DFT results

Crystal  Space group  System  Method  Remark  Density of states within about 0.2 eV of the Fermi energy [states/eV per atom]
HfZr  P-6m2  (11-20) surface plane, film 6.3 angstroms in thickness  PBEsol  doubtful  1.116